DFT results

Crystal  Case  Method  Remark  Result
freestanding (011)-oriented ZrO₂ thin film 8 cation layers thick, cut from the ferroelectric orthorhombic Pca2_1 phase  polar axis ∥ c, surface O-to-F exchange (2 F per O) at a coverage of 3 exchanged O per 38 Å² on each face  r2SCAN+rVV10  not checked against measurements  relative change in interlayer spacing from the bulk value for cation layers 7 and 8 (layer 1 at the positive face of the polarisation) 8.4 %
a free-standing (001) film of 12 cation layers cut from polar orthorhombic (Pca21) HfO2  polar axis c, with 2 H2O taken up on each face and 1 × (H⁺ taken off on the positive face and H⁺ added on the negative face) per 26 Å² cell  r2SCAN+rVV10  not checked against measurements  relative change in interlayer spacing from the bulk value for cation layers 7 and 8 (layer 1 at the positive face of the polarisation) 0.0 %; relative change in interlayer spacing from the bulk value for cation layers 8 and 9 (layer 1 at the positive face of the polarisation) -0.1 %; relative change in interlayer spacing from the bulk value for cation layers 9 and 10 (layer 1 at the positive face of the polarisation) -0.1 %; relative change in interlayer spacing from the bulk value for cation layers 10 and 11 (layer 1 at the positive face of the polarisation) 0.1 %; relative change in interlayer spacing from the bulk value for cation layers 11 and 12 (layer 1 at the positive face of the polarisation) -0.5 %
unsupported (110) nanosheet comprising 8 cationic layers of m-Hf₀.₅Zr₀.₅O₂ (P21/c)  Hf/Zr alternating plane by plane, after adsorption of 5 H₂O per side per 38 Å² cell  r2SCAN+rVV10  not checked against measurements; some molecules are loosely bound and turn easily; sensitive to the arrangement of H  Δd_7,8/d_bulk (cation layers counted from the higher-vacuum-level face) 2.7 %